| Crystal | Space group | Theory | DOS at the Fermi level (SOC included) [per eV per atom] |
|---|---|---|---|
| Y4SbAs2Te | P2/m, No. 10 | r2SCAN+rVV10 | 0.24 |
| Rh2SbAs | Pmn21 | r2SCAN meta-GGA | 0.39 |